Computed values

| formula | symmetry | system | theory | result |
|---|---|---|---|---|
| Al2SbAs | P-4m2 | O on As's site, an ordered alloy | DD-RSH-CAM | r<sub>min</sub>(O–Al), charge state q = +1 1.90 Å; displacement of O from the lattice site in charge state +1 0.65 Å; r<sub>min</sub>(O–Al), charge state q = -1 1.84 Å; displacement of O from the lattice site in charge state -1 0.91 Å |
| tetragonal ordered Ga<sub>0.5</sub>Al<sub>0.5</sub>Sb | P-4m2 | O in an interstitial position, chemically ordered alloy | HSE06 | r<sub>min</sub>(O–Al), charge state q = 0 1.69 Å; r<sub>min</sub>(O–Al), charge state q = -2 1.81 Å |